Simulation summary

formula  system  functional  remark  result
gas-phase reaction MgCp2(PH3) → MgCp2 + PH3  -  CCSD(T)//PBE0-D3(BJ)  not checked against measurements; a ligand is only loosely held  bond dissociation enthalpy at 298 K 7.3 kJ/mol
gas-phase reaction Ge(dmae)2 → Ge(dmae) + dmae  dmae: 2-dimethylaminoethoxo  r²SCAN-D4//PBE0-D3(BJ)  not checked against measurements  bond dissociation enthalpy at 298 K 358.7 kJ/mol
gas-phase reaction GeCl3I → GeCl3 + I  -  PBE0-D3(BJ)  -  bond dissociation enthalpy at 298 K 240.6 kJ/mol; reaction entropy at 298 K and 1 bar 138 J/(mol K)
the gas-phase reaction SeH(SiMe3) → SeH + SiMe3  -  ωB97M(2)//PBE0-D3(BJ)  -  bond dissociation enthalpy at 298 K 351.3 kJ/mol
gas-phase reaction TiF(OMe)3 → Ti(OMe)3 + F  -  r²SCAN-D4//PBE0-D3(BJ)  -  bond dissociation enthalpy at 298 K 588.6 kJ/mol
gas-phase reaction Hf(vinyl)(OMe)3 → Hf(OMe)3 + vinyl  -  ωB97M-V//PBE0-D3(BJ)  not checked against measurements  bond dissociation enthalpy at 298 K 359.9 kJ/mol; Gibbs energy of reaction at 298 K and 1 bar 300 kJ/mol; Gibbs energy of reaction at 500 K and 1 bar 257 kJ/mol; Gibbs energy of reaction at 700 K and 1 bar 215 kJ/mol
the gas-phase reaction PbH4 → PbH3 + H  -  CCSD(T)//PBE0-D3(BJ)  -  bond dissociation enthalpy at 298 K 281.7 kJ/mol
gas-phase reaction Sb(OtBu)3 → Sb(OtBu)2 + OtBu  -  ωB97M(2)//PBE0-D3(BJ)  not checked against measurements  bond dissociation enthalpy at 298 K 330.7 kJ/mol